Calculated properties

At the r²SCAN+rVV10 level, a full inhibitor layer of benzaldehyde (bound by benzaldehyde + H* → C7H7O*) on amorphous Si3N4 with 4.3 NH2 and 4.3 NH per nm² (1.16 nm² cell, 4.3 molecules per nm²) (remark: one patch of a glass that a learned potential made; the slab has a lower form; this layer may not form) shows an average C-N bond length to the surface of 1.44 Å, a mean net Bader charge of the largest adsorbed fragment per molecule of 0.34 e and a μ_cell(inhibited) − μ_cell(uninhibited), positive for the positive end outward of -0.15 e Å.